Calculated properties

Task: estimate the DFT (r2SCAN) result for Zr2FeGe (P21/m).
Answer: G-modulus 56.1 GPa, modulus of elasticity 146 GPa, Poisson ratio (ν) 0.31, density 7.08 g/cm³, bulk modulus 125 GPa and Ranganathan–Ostoja-Starzewski anisotropy index 3.1